According to r²SCAN on r²SCAN+rVV10 geometries, a surface Hf atom (bonded to 7 O, and to N of the adsorbate; 1.9 Å below the adsorbate-free surface's top heavy atom) beside reacted W(NtBu)2(NMe2)2 (turned into C12H31N4OW (with OH from the slab, on Hf and O)) on hydroxylated monoclinic HfO₂(1̄11) surface (2.3 terminal OH/nm², 2.3 bridging OH/nm²) (surface coverage 0.57 nm⁻²) (remark: other products may be lower) has a ground-state q_Bader(Hf) of 2.63 e and a QTAIM charge of Hf in the presence of the core hole, including the hole's charge of 2.74 e.